At the DFT-r2SCAN level, Mn3Co in I4/mmm, no. 139 shows a worst-axis ρ0λ of 36.5 ×10⁻¹⁶ Ω m² and a spin polarization P of the electric current of 70 %. According to DFT-r2SCAN, Ca8Rh2Ir in Cm, no. 8 has a worst-axis ρ0λ of 42.2 ×10⁻¹⁶ Ω m². At the DFT-r2SCAN level, CeBePuN3 in P21/m, no. 11 shows a worst-axis ρ0λ of 105 ×10⁻¹⁶ Ω m² and a spin polarization P of the electric current of 73 %. According to DFT-r2SCAN, Pd2CuIn3 in P4/mmm, no. 123 has a worst-axis ρ0λ of 15.1 ×10⁻¹⁶ Ω m². At the DFT-r2SCAN level, Mn2Pd8Sb in C2/m shows a worst-axis ρ0λ of 32.5 ×10⁻¹⁶ Ω m². According to DFT-r2SCAN, CsMo6Se7 in R-3, no. 148 has a worst-axis ρ0λ of 335 ×10⁻¹⁶ Ω m². At the DFT-r2SCAN level, PtAu14In in Amm2, no. 38 shows a worst-axis ρ0λ of 15.5 ×10⁻¹⁶ Ω m². According to DFT-r2SCAN, Ca6MgAu2 in Immm, no. 71 has a worst-axis ρ0λ of 31.2 ×10⁻¹⁶ Ω m². At the DFT-r2SCAN level, MoCr2PtN in P4/mmm, no. 123 shows a worst-axis ρ0λ of 11.4 ×10⁻¹⁶ Ω m². At the DFT-r2SCAN level, HfZrZn in Fmmm, no. 69 shows a worst-axis ρ0λ of 21.7 ×10⁻¹⁶ Ω m². At the DFT-r2SCAN level, CaPtAl11 in C2/m, no. 12 shows a worst-axis ρ0λ of 16.0 ×10⁻¹⁶ Ω m². At the DFT-r2SCAN level, ErMn4Al8 in I4/mmm, no. 139 shows a worst-axis ρ0λ of 36.7 ×10⁻¹⁶ Ω m². At the DFT-r2SCAN level, NbMnPt6 in P4/mmm, no. 123 shows a worst-axis ρ0λ of 19.3 ×10⁻¹⁶ Ω m² and a spin polarization P of the electric current of -2 %. At the DFT-r2SCAN level, LaRh3Cu2 in P6/mmm, no. 191 shows a worst-axis ρ0λ of 16.5 ×10⁻¹⁶ Ω m². At the DFT-r2SCAN level, BaZn6Ge2 in P4/mmm, no. 123 shows a worst-axis ρ0λ of 20.2 ×10⁻¹⁶ Ω m². According to DFT-r2SCAN, Ni2Zn2Al in Imma, no. 74 has a worst-axis ρ0λ of 20.5 ×10⁻¹⁶ Ω m².